Simulation summary

Compound	Space group	Case	Functional	Remark	Result
Ta4CN3	P-6m2	-	r2SCAN+SOC	-	DOS within ~0.2 eV of E_F 0.330 states/eV per atom
Ta4NbC5	-	(001) slab, film thickness ~9 Å	HISS	doubtful	DOS within ~0.2 eV of E_F 0.190 states/eV per atom
V8Mo	I4/mmm	(100) surface, 13.4 Å film	r2SCAN+SOC	-	DOS within ~0.2 eV of E_F 1.159 states/eV per atom
Pd3NiCu2(110) slab	P4/mmm	8.3 Å thick layer	HISS	doubtful: the cells may be in different spin or electronic states, so their differences needn't come from the stated change	DOS within ~0.2 eV of E_F 0.152 states/eV per atom; near-E_F spin polarization -30.88 %; highest spin moment of any atom 1.628 μB
Au4Al(010) slab	Cmmm	19.5 Å thick layer	optB86b-vdW	-	DOS within ~0.2 eV of E_F 0.308 states/eV per atom
AuPd2InSn2	P-3m1	(10-10) surface, 11.9 Å film	DFT-PBEsol	-	DOS within ~0.2 eV of E_F 0.379 states/eV per atom
Zr3Se4	C2/m	-	DFT-PBEsol	-	DOS within ~0.2 eV of E_F 0.578 states/eV per atom; arithmetic mean of the Voigt and Reuss shear moduli 33.33 GPa; Young's modulus (Voigt–Reuss–Hill average) 87.95 GPa; isotropic Poisson ratio (VRH) 0.319; longitudinal sound velocity v_l (polycrystalline) 4.435 km/s; aggregate shear-wave velocity V_S 2.285 km/s
MgScS2	R-3m	(10-10) surface, 10.4 Å film	DFT-r2SCAN	-	DOS within ~0.2 eV of E_F 0.264 states/eV per atom
SrCu3Si2(10-10) slab	P63/mmc	10.4 Å thick layer	vdW-DF-cx	-	DOS within ~0.2 eV of E_F 0.341 states/eV per atom
Mg4La5Al(110) slab	P4/mmm	8.2 Å thick layer	r2SCAN+SOC	-	DOS within ~0.2 eV of E_F 0.870 states/eV per atom
Pu2Pd2In(100) slab	P4/mbm	7.4 Å thick layer	DFT-PBEsol	not the ground state	DOS within ~0.2 eV of E_F 3.596 states/eV per atom; near-E_F spin polarization 81.18 %; highest spin moment of any atom 5.146 μB
PtPd3Ag2	-	(001) slab, thickness ≈ 8 Å, indices referred to the ordered cell, Cd substituted for the outermost Ag	DFT-r2SCAN	-	DOS within ~0.2 eV of E_F 0.831 states/eV per atom
InSn3Bi(001) slab	P21/m	8.7 Å thick layer	DFT-HSE06	-	DOS within ~0.2 eV of E_F 0.461 states/eV per atom
Ru3PtGeSi3	-	(110) slab, approx. thickness 11 Å, Pb instead of the outermost Si	DFT-r2SCAN	doubtful	DOS within ~0.2 eV of E_F 0.350 states/eV per atom
Zr2Ni2In	Cmmm	-	MVS	-	DOS within ~0.2 eV of E_F 0.658 states/eV per atom
BaMg5Au2(100) slab	Immm	10.8 Å thick layer	MVS	-	DOS within ~0.2 eV of E_F 0.563 states/eV per atom
Y2Ge3(001) slab	Immm	12.5 Å thick layer	DFT-r2SCAN	-	DOS within ~0.2 eV of E_F 0.593 states/eV per atom
Rh2In5(001) slab	C2/m	14.3 Å thick layer	BEEF-vdW	-	DOS within ~0.2 eV of E_F 0.470 states/eV per atom
Sn2AsTe(11-20) slab	R-3m	8.4 Å thick layer	DFT-PBEsol	-	DOS within ~0.2 eV of E_F 0.316 states/eV per atom
AgAl(001) slab	Fd-3m	8.0 Å thick layer	DFT-PBEsol	-	DOS within ~0.2 eV of E_F 0.454 states/eV per atom
sodium ozonide	Imm2	-	DFT (LDA)	-	DOS within ~0.2 eV of E_F 0.340 states/eV per atom; ⟨v_F⟩ 2.220 10⁵ m/s
LaCoSb2	P4/nmm	-	DFT-r2SCAN	-	DOS within ~0.2 eV of E_F 0.489 states/eV per atom; near-E_F spin polarization -25.67 %; highest spin moment of any atom 1.349 μB
Ta3TiC4(11-20) slab	R-3m	6.2 Å thick layer	HISS	-	DOS within ~0.2 eV of E_F 0.329 states/eV per atom
Fe2PtNi(11-20) slab	R-3m	7.8 Å thick layer	DFT-r2SCAN	-	DOS within ~0.2 eV of E_F 0.822 states/eV per atom; near-E_F spin polarization -55.15 %; highest spin moment of any atom 3.284 μB